DFT results

[DFT-LDA] Ba2MgAl3Ge4 (P-4m2), neutral vacancy on the Ge sublattice (V_Ge) (site 2 of 3), 30-atom cell, from the pure elements (remark: doubtful: it includes the strain energy of another functional's geometry): formation energy = 1.04 eV
[PET-OMat-S (machine-learned potential)] Ga4Al3P4As3 (R3m), neutral As-on-Ga antisite (site 3 of 4), 42-atom cell, from the pure elements: formation energy = 2.17 eV
[r2SCAN+D3(BJ)] InGa4NAs4 (Cm), neutral In-on-Ga antisite (In_Ga) (site 3 of 4), 30-atom cell, from the pure elements: formation energy = 0.49 eV
[vdW-DF2] Sn2S3Te (P3m1), neutral S vacancy (site 5 of 6), 48-atom cell, from the pure elements (remark: doubtful: it includes the strain energy of another functional's geometry): formation energy = 1.02 eV
[GGA-PBEsol] Nb5MoC3N3 (P3m1), neutral vacancy on the N sublattice (V_N) (site 1 of 3), 48-atom cell, from the pure elements: formation energy = 2.44 eV
[r²SCAN] Ti3WMo2B4 (Amm2), neutral N interstitial (N_i), 30-atom cell, from the pure elements: formation energy = -0.24 eV
[HSE] La2YLuO6 (R3), neutral O interstitial, 30-atom cell, from the pure elements: formation energy = 0.56 eV
[r²SCAN] NiZrF6 (R-3), neutral vacancy on the Ni sublattice (V_Ni), 32-atom cell, from the pure elements (remark: doubtful: two programs disagree under PBEsol): formation energy = 7.96 eV
[PET-OMat-S (machine-learned potential)] ordered PdIn0.75Al0.25 (P4/mmm), neutral Pd-on-In antisite (Pd_In) (next to 1 Al, 5 In and 8 Pd), 32-atom cell, from the pure elements: formation energy = -0.01 eV
[optB88-vdW] La2Ir4ZnGe3 (P-4m2), neutral Ge-on-Ir antisite (Ge_Ir) (site 1 of 3), 30-atom cell, from the pure elements (remark: doubtful: it includes the strain energy of another functional's geometry): formation energy = 1.72 eV
[PET-OMat-S (machine-learned potential)] Sc8FeCu2 (C2/m), neutral Fe-on-Cu antisite (Fe_Cu), 33-atom cell, from the pure elements: formation energy = 0.40 eV
[rVV10] Mg2VI6 (P-31m), neutral vacancy on the I sublattice (v_I), 27-atom cell, from the pure elements: formation energy = 3.58 eV
[DFT-LDA] CaMgIn (P31m), neutral vacancy on the In sublattice (V_In) (next to 3 Ca and 6 Mg), 27-atom cell, from the pure elements (remark: doubtful: it includes the strain energy of another functional's geometry): formation energy = 1.57 eV
[r²SCAN] Ga4Al6P5Sb5 (P1), neutral vacancy on the P sublattice (V_P) (site 1 of 5), 40-atom cell, from the pure elements: formation energy = 3.97 eV
[r2SCAN+rVV10] xieite (iron(II) chromite), neutral vacancy on the Cr sublattice (V_Cr), 42-atom cell, from the pure elements (remark: doubtful: it includes the strain energy of another functional's geometry): formation energy = 1.59 eV
[MACE-MPA-0 (machine-learned potential)] ordered In0.75Al0.25As (Amm2), neutral vacancy on the As sublattice (V_As) (next to 2 Al and 2 In), 32-atom cell, from the pure elements: formation energy = 2.56 eV